With Boltzmann equation in r²SCAN, we obtain for trigonal Sr₃Mg₃Pt₅TiO₁₈ [P312, No. 149] (temperature: 300) a directionally averaged lattice thermal conductivity κL at 300 K from the r2SCAN phonon BTE of 7.23 W/m·K, a κ_lat along the lowest-conductivity axis (T = 300 K, r²SCAN) of 1.81 W/m·K, a κph anisotropy (most conductive over least conductive direction) at T = 300 K in r2SCAN of 5.5 and a mode-averaged phonon linewidth normalized by frequency at 300 K with the r2SCAN meta-GGA of 1.3 %.